Computed values

Q: What does ωB97M-V/SMD//B3LYP-D4 give for HF-mediated Si–Ge bond scission in the SiGe model cluster Si(GeH3)(OH)2-GeH3 in water (4 further explicit waters, etchant at 1 mol/L, associative path) (remark: this method missed its lab check; in ωB97M-V/SMD it lies below a neighboring minimum, so is no barrier from that side)?
A: The relative Gibbs energy of the third transition state (hydrogen transfer, 25 °C, separated reactants = 0) is 31.9 kJ mol⁻¹.

Q: What does PBE0-D3(BJ)/SMD//B3LYP-D4 give for Si–Si scission by aqueous HF/H3O⁺ in SiH(OH)2-SiH3 (Si cluster model) (3 further explicit waters, etchant at 1 mol/L, its parts already together, associative path) (remark: this method missed its lab check; in ωB97M-V/SMD it lies below a neighboring minimum, so is no barrier from that side)?
A: The ΔG(separated reactants → TS3) at 25 °C with 3 H transfers in TS3 is 68.8 kJ mol⁻¹.

Task: estimate the ωB97M-V/C-PCM//B3LYP-D4 result for Si-Si bond cleavage by aqueous HF in the Si(OH)3-Si(SiH3)2GeH3 cluster model of SiGe (3 further explicit waters, etchant at 1 mol/L, associative path) (remark: this method missed its lab check; in ωB97M-V/SMD it lies below a neighboring minimum, so is no barrier from that side).
Answer: relative Gibbs energy of the third transition state (hydrogen transfer, 25 °C, separated reactants = 0) 34.0 kJ mol⁻¹

Task: estimate the ωB97M-V/C-PCM//B3LYP-D4 result for HF-mediated Si–O bond scission in the SiO2 model cluster Si(OH)2F-OSiH3 in water (1 further explicit water, etchant at 1 mol/L, associative path) (remark: this method missed its lab check; in ωB97M-V/SMD it lies below a neighboring minimum, so is no barrier from that side).
Answer: ΔG‡ for Si-O bond cleavage via TS3 measured from the separated reactants at 25 °C 33.5 kJ mol⁻¹

Task: estimate the ωB97M-V/C-PCM//B3LYP-D4 result for the cleavage of the Si-N bond in Si(OH)F2-NHSiH3 (Si3N4 cluster model) by aqueous F⁻ in the presence of NH4⁺ (3 further explicit waters, etchant at 1 mol/L, its parts already together, associative path) (remark: this method missed its lab check; in ωB97M-V/SMD it lies below a neighboring minimum, so is no barrier from that side).
Answer: relative Gibbs energy of the third transition state (hydrogen transfer, 25 °C, separated reactants = 0) 10.5 kJ mol⁻¹

Q: What does ωB97M-V/SMD//B3LYP-D4 give for the Sn-O bond-breaking step in the wet etch of Sn(OH)3-OSi(OH)3 (cluster model of Sn silicate) by aqueous HF with H3O⁺ (3 further explicit waters, etchant at 1 mol/L, its parts already together, a path on which the metal first binds the new group) (remark: this method missed its lab check; includes the metal's uptake of water; the metal may hold too few waters; forms with a further bridge, which can be much lower, were left out)?
A: The ΔG‡ for Sn-O bond cleavage via TS3 measured from the separated reactants at 25 °C is -34.8 kJ mol⁻¹.

Task: estimate the LC-ωPBE-D3(BJ)/SMD//B3LYP-D4 result for the aqueous cleavage of the Si-O bond of SiF3-OGa(OH)2(H2O) (a cluster model of a silicate of Ga) by water (helped by H3PO4) (3 further explicit waters, etchant at 1 mol/L, associative path) (remark: this method missed its lab check; the vibrations don't confirm a saddle; includes the metal's uptake of water; the metal may hold too few waters; forms with a further bridge, which can be much lower, were left out).
Answer: TS3 free energy vs. free reactants (H transfer with Si-O bond rupture, 25 °C) 17.1 kJ mol⁻¹

Task: estimate the PBE0-D3(BJ)/SMD//B3LYP-D4 result for the aqueous cleavage of the Si-O bond of Si(OH)2-O in the ring Si(OH)2O(SiH2O)3 (a cluster model of SiO2) by H2PO4⁻ (3 further explicit waters, etchant at 1 mol/L, associative path) (remark: this method missed its lab check; in ωB97M-V/SMD it lies below a neighboring minimum, so is no barrier from that side).
Answer: ΔG‡ for Si-O bond cleavage via TS3 measured from the separated reactants at 25 °C 68.7 kJ mol⁻¹